Computed values

cubic In8As7P (F-43m), neutral missing P atom, P-rich by r2SCAN+rVV10 → formation energy 2.78 eV
monoclinic HfO2 (P21/c), S substitutional on O complexed with interstitial Li by HSE (remark: S_O–Li_i(+7) may not be converged; the host may rearrange around S_O–Li_i(+7); a level of S_O–Li_i may be missing) → net spin moment (charge +7) 0 μB